Simulation summary

We ran PBEsol on r2SCAN+rVV10 geometries on a substrate-free HfO2 film 8 cation layers thick, cut parallel to the (112) plane of the tetragonal P42/nmc crystal (2 adsorbed H2O per face per 36 Å² surface unit cell, indices based on a 3.6 × 3.6 × 5.2 Å unit cell) (remark: the same calculation in r2SCAN+rVV10 missed its lab check; it may have no barrier to the lower form; only metastable) and found that its surface energy (mean of both faces, relative to the crystal and free H2O at 0 K) is 0.18 J/m² and its energy change from the bare film (per H2O taken up, negative if favorable) is -1.726 eV. We ran r2SCAN on r2SCAN+rVV10 geometries on a substrate-free ZrO2 film 8 cation layers thick, cut parallel to the (101) plane of the tetragonal P42/nmc crystal (indices based on a 3.6 × 3.6 × 5.2 Å unit cell, bare surfaces) (remark: not checked against measurements) and found that its surface energy (mean of both faces) is 1.24 J/m², its energy relative to the bulk monoclinic (P21/c) phase is 299.6 meV per cation, its energy of the crystal that it was cut from relative to the bulk monoclinic (P21/c) phase is 79.8 meV per cation and its magnitude of the difference between its faces' vacuum levels is 0.00 eV. We ran one-shot HSE06 on r2SCAN+rVV10 orbitals and geometries on a freestanding Hf0.5Zr0.5O2 membrane with (001) faces and 6 cation layers, derived from the monoclinic P21/c polymorph (Hf/Zr alternating plane by plane, εxx = εyy = +3%, unpassivated) (remark: not checked against measurements) and found that its surface energy (mean of both faces, relative to the equally strained crystal) is 1.50 J/m², its energy relative to the bulk monoclinic (P21/c) phase without strain is 525.4 meV per cation and its energy of the equally strained crystal that it was cut from relative to the bulk monoclinic (P21/c) phase without strain is 85.4 meV per cation.